r2SCAN+rVV10 predicts that the (100) face of cubic TaN carrying 15.6 adsorbed oxygen atoms per nm², with no adsorbates beforehand (0.77 nm^2 surface supercell) (remark: a rebuilt layer, which a real surface needn't reach; r2SCAN+rVV10's magnetism here may be an artefact; the slab may be too thin; the starting surface has a lower form) has a mean Bader charge (added O bonded to 3 Ta) of -1.19 e and a mean O-Ta bond length (added O bonded to 3 Ta) of 2.053 Å. rev-vdW-DF2//r2SCAN+rVV10 gives the etch step *Sr + *OH + HCl(g) + H2O(g) → *Sr-Cl + H2O(g) + H2O(g) (HCl turning OH into H2O, with H2O as the proton's relay, with its Cl going to Sr) on hydroxylated tetragonal SrTiO3(001), SrO-ended, with 3.3 OH that bridge two Sr and 3.3 lattice OH per nm² (1.21 nm^2 surface supercell) (remark: not checked against measurements; the surface is metastable, as it has a lower form) a reaction energy (from the separated reactants to the separated products) of -1.02 eV. DFT-r2SCAN gives interstitial O in amorphous In-Ga oxide (In:Ga = 3:1) (at a site where it rests at charge 0 as a peroxide ion, with O bonded to In at 2.13 Å, In at 2.32 Å, In at 2.38 Å, and O bonded to In at 2.14 Å, In at 2.15 Å, Fermi level at the conduction band minimum, against ½O2) (remark: a learned potential made the glass; not checked against measurements, and a related check on crystals missed; one site in one model; includes a lasting rearrangement of the glass) a formation energy (charge -2) of -0.35 eV. DFT-PBEsol predicts that Na-substituted wurtzite Zn0.67Mg0.33O, 4.17% on cation sites, with 2.08% of O sites vacant to compensate (cell and ions relaxed to zero stress, single Zn30Mg16Na2O47 SQS cell) (remark: the same calculation in r2SCAN+rVV10 missed its lab check) has an optical permittivity perpendicular to c of 4.03 and an optical permittivity along c of 4.13. DFT-r2SCAN gives wurtzite-type AlN with lutetium substituted on 50% of the cation sites (0 GPa, one Al24Lu24N48 quasirandom supercell, spatially uniform +P to −P switching through P6_3/mmc) (remark: not checked against measurements) a switching barrier of 116.8 meV per formula unit, an energy of the reversed state relative to the start, with the dopants left in place of 6.1 meV per formula unit and a spontaneous polarization (half the charge switched along c) of 91.5 μC/cm². DFT-HSE06 gives H at an interstitial site in amorphous In-Zn oxide (In:Zn = 2:1 at. ratio) (remark: a learned potential made the glass; not checked against measurements; only 9 of 32 sites gave a value; in r2SCAN it would probably ionise first at most sites; a larger cell would probably lower r2SCAN's barrier at most sites) a standard deviation over sites of the lowest single-hop barrier (charge -1, from H on metal to a hydroxyl) of 0.38 eV. r2SCAN+rVV10 gives SrTiO3 (perovskite, 8 f.u. cell, 4 Ca in place of Sr) (one quasi-random cell, (001) film at -2% biaxial strain, space group P42mc) (remark: not checked against measurements; for one orientation of the dopants) a largest displacement of O from its ideal site of 0.37 Å. RPBE//rev-vdW-DF2 gives the surface reaction TaBr5* + AlI2* ⟶ TaBr4* + AlBrI2* on the Al-terminated Al3Ta(110) slab (remark: close to its periodic image, so may depend on the cell's size) an activation barrier from the separately adsorbed reactants of 0.31 eV. r2SCAN + T-matrix and Boltzmann transport predicts that Be on In's site in ZnInGaO4 (R3m) (ordered model, charge -1, Be relaxed off the site, no free-carrier scattering, 1e20 defects/cm³) (remark: this method missed its lab check on dopants that give free carriers; the defect's scattering is probably a little low; the real, disordered material conducts heat much less well) has a mean phonon-defect scattering rate (0.5 THz) of 0.030 ns⁻¹, a mean phonon-defect scattering rate (1 THz) of 0.45 ns⁻¹, a mean phonon-defect scattering rate (1.5 THz) of 2.2 ns⁻¹, a mean phonon-defect scattering rate (2 THz) of 6.4 ns⁻¹, a mean phonon-defect scattering rate (3 THz) of 53 ns⁻¹ and a mean phonon-defect scattering rate (4 THz) of 96 ns⁻¹. r2SCAN with semicore states gives an In atom (bonded to 5 O at 2.08 to 2.20 Å) in amorphous InGaZnO_x (In/Ga/Zn molar ratio 10/1/1) (pristine, quenched model 3) (remark: such values missed their lab check, which had only other elements; a learned potential made the glass) a quadrupole coupling C_Q of ¹¹⁵In of 315 MHz. DFT-r2SCAN predicts that a free-standing 1.1 nm thick (111) film of rhodium (Rh) (Fm-3m) (5 atomic layers thick, top surface covered by an ordered hydrogen overlayer at 8 atoms nm⁻², T = 300 K, current ∥ [10-1]) (remark: not checked against measurements; magnetic here, unlike the bulk, perhaps spuriously; functionals differ widely on its moments) has a ballistic conductance per width (Fermi level shifted by -0.2 eV) of 24.3 G₀/nm, a ballistic conductance per width (Fermi level shifted by -0.1 eV) of 23.7 G₀/nm, a ballistic conductance per width (Fermi level shifted by +0.1 eV) of 23.2 G₀/nm and a ballistic conductance per width (Fermi level shifted by +0.2 eV) of 22.7 G₀/nm. LAK on r2SCAN geometries gives an In atom (bonded to 5 O and 1 H; to 6 O without the defect; 1.93 Å from the defect) at an O vacancy holding one H (charge -1; as H on metal; the missing O was bonded to 1 In and 2 Ga; nearest metals Ga at 2.0 Å, In at 2.1 Å, Ga at 2.2 Å, Ga at 2.6 Å and Ga at 3.4 Å) in amorphous InGaZnO_x (In/Ga/Zn molar ratio 2/3/1) (remark: such values missed their lab check, which had only other elements; a learned potential made the glass; it may ionize in a larger cell; metals trap two of the electrons, and in HSE06 such forms are almost never as stable as charge +1) a quadrupole coupling C_Q of ¹¹⁵In of 171 MHz. HSE06-D3(BJ)//r2SCAN+rVV10 gives the reaction SiH4(g) + Cl* → SiH3* + HCl(g) (exchange with a surface group; the two bonds swap partners) at a surface Si atom on Si(001) surface with a 2×1 surface unit cell and Cl termination (periodic surface cell, 2.36 nm²) (remark: not checked against measurements; other bonds change too) a reaction energy (from the separated reactants to the separated products) of 0.46 eV and a reaction energy (from the separated reactants to the adsorbed products, before desorption) of 0.57 eV. transition-state theory on optB88-vdW//r2SCAN+rVV10 (no better than guessing on published processes) predicts that the initial uptake of (2,4-dimethylpentadienyl)(ethylcyclopentadienyl)ruthenium after the inhibitor aniline (100 Pa; a layer with a one-molecule gap in each cell wherever it stays) on bare TiN(100) versus amorphous SiO2 with 4.1 OH per nm² (precursor at 10 Pa) (remark: r2SCAN+rVV10 missed its lab check on sticking probabilities; first steps on ideal surfaces, not a film's selectivity; one patch of a glass that a learned potential made; the slab has a lower form; this approach missed its lab check on selectivity; uptake on SiO2 is rough; uptake on TiN(100) is rough) has a log10 of the uptake rate on TiN(100) over that on SiO2 (250 °C) of -33.1 and a log10 of the uptake rate on TiN(100) over that on SiO2 (350 °C) of -28.8. DFT (LDA) predicts that m-phase ZrO2 (P21/c) containing yttrium at 6.25% and tantalum at 6.25% of all cations (ε_xx = ε_yy = +2% referred to the polar phase's (001) plane, this phase's own lowest-energy orientation, one SQS realization, Zr28Y2Ta2O64) (remark: not checked against measurements) has an energy relative to the polar Pca21 film of -65.5 meV per formula unit. r2SCAN+rVV10 gives MoCl5 adsorbed on the clean NiAl(110) surface (coverage 1.08 × 10¹⁴ cm⁻², molecular state) a shortest bond from adsorbate Mo to surface Ni of 2.61 Å, a shortest bond from adsorbate Cl to surface Al of 2.30 Å and a largest change in Mo-Cl bond length on adsorption of 0.266 Å. LC-ωPBE-D3(BJ)/SMD//B3LYP-D4 gives the aqueous cleavage of the Si-H bond of SiH(SiH3)2-H (a cluster model of silicon) by two HF (3 additional explicit water molecules, 1 M preassociated etchant, associative pathway) (remark: this method missed its lab check; the change with temperature is unreliable) a log10 of the Eyring rate per bond in s⁻¹ (80 °C, 1 mol/L of preassociated etchant) of -2.7. DFT-PBEsol gives the band of the O-H stretch of hydrogen-bonded OH2 bonded to Al (the 2nd highest in wavenumber of 6 such; one mode per cell) on (3 OH + H2O)/AlN(0001) with one adsorbate atop every surface Al (supercell cross-section 1.0 nm²) (remark: not checked against measurements; the slab has an unscreened polarization field) an infrared intensity (per cell, field normal to the surface) of 5.4 km/mol. r2SCAN+rVV10 gives MoOCl4 adsorbate on a clean NiSi(010) substrate, space group Pnma (No. 62, standard setting), b shortest (coverage 0.89 × 10¹⁴ cm⁻², molecular state) (remark: the thin slab distorts; the surface is metastable, as it has a lower form; at best metastable, as a reacted form is lower in r2SCAN+rVV10) a net Bader charge on the adsorbate of -1.98 e and a work function change on adsorption of 0.74 eV. LAK + Boltzmann transport with a constant mean free path gives yttrium dodecaboride (YB12) (Fm-3m) (structure optimized with r2SCAN) (remark: the same calculation in r2SCAN missed its lab check) an ordinary weak-field Hall coefficient at 295 K (negative if electron-like) of -4.74 ×10⁻¹⁰ m³/C. HSE06 on r2SCAN+rVV10 geometries predicts that polar orthorhombic (Pca21) ZrO2 with Ce on 6.25% of the cation sites ((111) film with ε_xx = ε_yy = +2% in the film plane, one Zr30Ce2O64 SQS supercell, all polar units switched together via the tetragonal phase) (remark: the tetragonal structure is distorted) has a calculated band gap (at the transition state) of 4.06 eV. LC-ωPBE-D3(BJ)/SMD//B3LYP-D4 predicts that hydrolytic Si–O cleavage facilitated by aqueous H2PO4⁻ in a Si(OH)3-OSi(OH)3 cluster representing SiO2 (1 M etchant, 3 more waters treated explicitly, associative channel, distinct from the lowest-lying path found) (remark: this method missed its lab check) has a Gibbs energy barrier at 25 °C (largest rise from the reactants or any minimum reached first) of 64.6 kJ/mol. ωB97X-D3(BJ) predicts that the reactant complex of the gas-phase reaction Mo(cyclo[CH2CHCHCHCHCHCH])(CO)2 + SiH3OH → MoH(cyclo[CH2CHCHCHCHCHCH])(OSiH3)(CO)2 (singlet; second reactant: a molecular model of a lone silanol, in its smallest model; surface modeled: silica) has a C-Si Mayer bond order (additional bond between the two reactants) of 0.12 and a total Hirshfeld charge on the first reactant's atoms of 0.21 e. transition-state theory on r2SCAN-D4//PBE0-D3(BJ) predicts that the gas-phase reaction CrCp2 + HF → CrCpF + CpH (remark: not checked against measurements; the saddle lies below the separated products; a ground state's spin is unsure; the products need a change of spin; the barrier from the reactants' complex may be much higher) has a log10 of the rate per molecule in s⁻¹ under 100 Pa of the co-reactant (200 °C) of -5.1, a log10 of the rate per molecule in s⁻¹ under 100 Pa of the co-reactant (300 °C) of -3.7 and a log10 of the rate per molecule in s⁻¹ under 100 Pa of the co-reactant (400 °C) of -2.6. ωB97M-V//r2SCAN+rVV10 with a CCSD(T) cluster correction gives the reaction O-Mg(C5H5)* + H2O → O-Mg(OH)* + CpH (co-reactant's ligand exchange; following O-H* + MgCp2 → O-Mg(C5H5)* + CpH; the grafted Mg is bonded to one O and one OH of the surface) on α-cristobalite SiO2(101) with 4.9 single Si-OH groups per nm² (periodic surface cell, 1.63 nm²) (remark: not checked against measurements) an adsorption energy before reaction (negative if bound) of -0.98 eV, a reaction energy (from the separated reactants to the separated products) of -0.11 eV, a reaction energy (from the separated reactants to the adsorbed products, before desorption) of -0.79 eV and a desorption energy of the gaseous product of 0.68 eV. HISS + transition-state theory with r2SCAN prefactors gives an O vacancy holding one H in amorphous In-Zn oxide (In:Zn = 1:1) (averaged over sites) (remark: a learned potential made the glass; not checked against measurements; only 9 of 21 sites gave a value; in r2SCAN it would probably ionise first at some sites) a log10 of the lowest-barrier hop's rate per second (charge +1, H moves among the metals, at 100 °C) of -6.5, a log10 of the lowest-barrier hop's rate per second (charge +1, H moves among the metals, at 250 °C) of -0.8 and a log10 of the lowest-barrier hop's rate per second (charge +1, H moves among the metals, at 400 °C) of 2.4. r2SCAN on HSE06 geometries predicts that substitutional nickel on the indium site (Ni_In) in bixbyite indium oxide (charge 0, spin 1/2, on the In site with 6 O at a mean 2.18 Å, about Ci symmetry) has a net spin on all the In atoms of 0.01 electrons, a net spin on all the Ni atoms of 0.95 electrons and a net spin on all the O atoms of 0.04 electrons. PW6B95-D3(BJ)//ωB97X-D3(BJ) gives an intermediate of the gas-phase oxidative addition Mo(CH2CHCH2)Cp(CO) + H2 → MoH2(CH2CHCH2)Cp(CO) (singlet, with both the old and the new bonds) (remark: not checked against measurements) an enthalpy at 298 K relative to the separated reactants of -76.7 kJ/mol. BEEF-vdW on rescaled rev-vdW-DF2 geometries predicts that substitutional Ag on one Si site 4.6 Å below the Si-terminated NiSi2(111) surface (remark: the same calculation in rev-vdW-DF2 missed its lab check on pure metals) has a substitution energy (Ag taken from solid Ag, Si returned to solid Si) of 0.70 eV. RPBE//rev-vdW-DF2 gives the reaction AlH(Cp)* → Al(Cp)* + H* on Al-terminated Al3Ti(110) (remark: this method puts whole depositions too far uphill) a reaction energy (each species adsorbed separately) of -0.05 eV. rev-vdW-DF2 predicts that gaseous TiBr4 (from the crystal with space group Pa-3, 8 formula units per primitive cell) has a dipole moment of 0.00 D, a lowest harmonic wavenumber of 68 cm-1 and a mean Ti-Br bond length of 2.331 Å. B2GP-PLYP-D3(BJ)//ωB97X-D3(BJ) gives the gas-phase dissociative ionization e⁻ + AlCl2(NMe2) → AlCl(NMe2)⁺ + Cl + 2 e⁻ (remark: not checked against measurements) a thermochemical threshold energy at 0 K of 12.11 eV.